DFT results

crystal; method; result
BAs(110)/GaF₃(011̄2) heterojunction; r2SCAN+rVV10 with HSE06 band edges; "VBM of BAs relative to GaF₃ 5.93 eV; CBM of BAs relative to GaF₃ -0.07 eV"
MoP on 4H-SiC(0001); r2SCAN meta-GGA; interface energy 1.34 J/m^2